DFT results

[r2SCAN+D3(BJ)-ATM] Ca2Pd6Ga (space group C2/m), (001) surface, 11.7 Å film: surface energy per unit area = 1.2 J m⁻²
[DFT (r2SCAN)] L12 TiAl₃ (space group Pm3̄m), (111) surface, 6.8 Å film: surface energy per unit area = 1.2 J m⁻²
[DFT (r2SCAN)] As2 La3 P1 (space group Immm), (001) surface, 12.9 Å film: surface energy per unit area = 1.2 J m⁻²
[PET-OMat-S (machine-learned potential)] Cu1 In2 Pd3 (space group P4/mmm), (110) surface, 9.2 Å film: surface energy per unit area = 0.8 J m⁻²
[hybrid DFT (HSE06)] ordered Cd₀.₈Hg₀.₂S₀.₆Se₀.₄ (space group Imm2), (100) surface, 8.4 Å film: surface energy per unit area = 0.3 J m⁻²
[DFT (r2SCAN)] Ba5 In2 Zn1 (space group Pbam), (010) surface, 14.1 Å film: surface energy per unit area = 0.3 J m⁻²
[DFT (PBEsol)] Nb2Co3Zn2 (space group R-3m), (10-11) surface, 10.7 Å film: surface energy per unit area = 2.4 J m⁻²
[DFT (LDA)] Mg2YNi (space group Cmcm), (110) surface, 11.1 Å film (remark: doubtful: it includes the strain energy of another functional's geometry): surface energy per unit area = 1.2 J m⁻²
[DFT (PBEsol)] Pt1 V3 Zr2 (space group P6₃/mmc), (101̄0) surface, 4.4 Å film: surface energy per unit area = 2.5 J m⁻²
[DFT (r2SCAN)] Ir1 Ru2 Si3 (space group P4/mmm), (110) surface, 4.2 Å film: surface energy per unit area = 1.4 J m⁻²
[DFT (PBEsol)] La1 Sc5 Zn4 (space group P4/mmm), (101) surface, 9.8 Å film: surface energy per unit area = 1.5 J m⁻²
[vdW-DF-C09] Pd8 Sn1 (space group I4/mmm), (110) surface, 11.7 Å film: surface energy per unit area = 2.1 J m⁻²